First-principles data

Q: What does PET-OMAD-S (machine-learned potential) give for Tl$_2$Se (P-3m1, trigonal)?
A: The shear modulus (Hill average) is 9.28 GPa, the Young's modulus (Hill average) is 24.15 GPa, the elastic constant C11 is 38.23 GPa, the elastic constant C12 is 12.12 GPa, the elastic constant C13 is 17.36 GPa and the elastic constant C33 is 20.17 GPa.

Q: What does DFT-PBEsol give for CuAlTe$_2$ (Pmn2$_1$, orthorhombic)?
A: The shear modulus (Hill average) is 23.18 GPa, the Young's modulus (Hill average) is 60.94 GPa, the Poisson's ratio (Hill average) is 0.314, the longitudinal speed of sound in a polycrystal is 4.017 km/s and the transverse speed of sound in a polycrystal is 2.091 km/s.

Task: estimate the MACE-MPA-0 (machine-learned potential) result for YCd2 (Cmcm).
Answer: shear modulus (Hill average) 21.40 GPa, Young's modulus (Hill average) 56.23 GPa, Poisson's ratio (Hill average) 0.314, longitudinal speed of sound in a polycrystal 3.345 km/s, transverse speed of sound in a polycrystal 1.743 km/s and elastic Debye temperature 199.5 K

Q: What does MACE-MPA-0 (machine-learned potential) give for IrCo$_4$Rh$_2$ (R3m, rhombohedral)?
A: The shear modulus (Hill average) is 127.3 GPa, the Young's modulus (Hill average) is 326.4 GPa, the elastic constant C11 is 465.3 GPa, the elastic constant C12 is 173.9 GPa, the elastic constant C13 is 134.8 GPa and the elastic constant C33 is 429.3 GPa.

Task: estimate the PET-MAD-S 1.6 (machine-learned potential) result for RbLiPb2S3 (Cm) (remark: doubtful: it relaxed to a cell whose proportions differ from the given one's by over 8%).
Answer: shear modulus (Hill average) 9.49 GPa, Young's modulus (Hill average) 23.15 GPa, Poisson's ratio (Hill average) 0.219, longitudinal speed of sound in a polycrystal 2.366 km/s, transverse speed of sound in a polycrystal 1.419 km/s and elastic Debye temperature 149.8 K

Task: estimate the PET-MAD-S 1.6 (machine-learned potential) result for SnSi$_4$ (I4$_1$/amd, tetragonal) (in the GeSi$_4$ lattice).
Answer: shear modulus (Hill average) 42.22 GPa, Young's modulus (Hill average) 112.9 GPa, elastic constant C11 179.7 GPa, elastic constant C12 72.00 GPa, elastic constant C13 95.52 GPa and elastic constant C33 155.3 GPa

Task: estimate the SevenNet-0 (machine-learned potential) result for FeRh$_2$Ag (P4/mmm, tetragonal) (remark: not the ground state; doubtful: it relaxed to a cell whose proportions differ from the given one's by over 8%).
Answer: shear modulus (Hill average) 49.78 GPa, Young's modulus (Hill average) 133.8 GPa, elastic constant C11 197.1 GPa, elastic constant C12 97.11 GPa, elastic constant C13 125.0 GPa and elastic constant C33 200.2 GPa

Task: estimate the PET-OMat-S (machine-learned potential) result for ScHf4Tl5 (P4/mmm).
Answer: shear modulus (Hill average) 35.66 GPa, Young's modulus (Hill average) 93.37 GPa, elastic constant C11 131.1 GPa, elastic constant C12 56.65 GPa, elastic constant C13 58.08 GPa and elastic constant C33 126.2 GPa

Q: What does SevenNet-l3i5 (machine-learned potential) give for La6GaPb2 (Amm2) (remark: doubtful: it relaxed to a cell whose proportions differ from the given one's by over 8%)?
A: The shear modulus (Hill average) is 8.57 GPa, the Young's modulus (Hill average) is 23.97 GPa, the Poisson's ratio (Hill average) is 0.398, the longitudinal speed of sound in a polycrystal is 2.644 km/s, the transverse speed of sound in a polycrystal is 1.089 km/s and the elastic Debye temperature is 113.7 K.

Task: estimate the SevenNet-0 (machine-learned potential) result for Ti$_4$IrCo (P4/mmm, tetragonal).
Answer: shear modulus (Hill average) 44.33 GPa, Young's modulus (Hill average) 123.1 GPa, elastic constant C11 235.4 GPa, elastic constant C12 161.7 GPa, elastic constant C13 158.4 GPa and elastic constant C33 227.2 GPa

Q: What does PET-OMat-S (machine-learned potential) give for BaCaCdP2 (Cmc21)?
A: The shear modulus (Hill average) is 28.54 GPa, the Young's modulus (Hill average) is 70.47 GPa, the Poisson's ratio (Hill average) is 0.235, the longitudinal speed of sound in a polycrystal is 4.365 km/s, the transverse speed of sound in a polycrystal is 2.570 km/s and the elastic Debye temperature is 282.5 K.

Task: estimate the PET-OMat-S (machine-learned potential) result for La$_2$CoFeSi$_4$ (Amm2, orthorhombic).
Answer: shear modulus (Hill average) 72.08 GPa, Young's modulus (Hill average) 174.8 GPa, Poisson's ratio (Hill average) 0.213, longitudinal speed of sound in a polycrystal 5.813 km/s, transverse speed of sound in a polycrystal 3.511 km/s and elastic Debye temperature 441.6 K

Q: What does MACE-MPA-0 (machine-learned potential) give for GaMnIr$_2$ (P4/mmm, tetragonal)?
A: The shear modulus (Hill average) is 70.49 GPa, the Young's modulus (Hill average) is 192.7 GPa, the elastic constant C11 is 377.6 GPa, the elastic constant C12 is 121.9 GPa, the elastic constant C13 is 226.3 GPa and the elastic constant C33 is 263.6 GPa.

Q: What does SevenNet-0 (machine-learned potential) give for Lu2Si2S7 (C2/m)?
A: The shear modulus (Hill average) is 22.12 GPa, the Young's modulus (Hill average) is 58.41 GPa, the Poisson's ratio (Hill average) is 0.321, the longitudinal speed of sound in a polycrystal is 4.618 km/s, the transverse speed of sound in a polycrystal is 2.374 km/s and the elastic Debye temperature is 273.4 K.

Task: estimate the GAM result for Mg$_2$PN$_3$ (Cmc2$_1$, orthorhombic).
Answer: shear modulus (Hill average) 93.49 GPa, Young's modulus (Hill average) 232.3 GPa, Poisson's ratio (Hill average) 0.242, longitudinal speed of sound in a polycrystal 9.472 km/s and transverse speed of sound in a polycrystal 5.524 km/s

Task: estimate the MACE-MPA-0 (machine-learned potential) result for In$_3$Y$_4$Fe$_2$ (P2/m, monoclinic).
Answer: shear modulus (Hill average) 32.49 GPa, Young's modulus (Hill average) 81.90 GPa, Poisson's ratio (Hill average) 0.260, longitudinal speed of sound in a polycrystal 3.995 km/s, transverse speed of sound in a polycrystal 2.274 km/s and elastic Debye temperature 261.5 K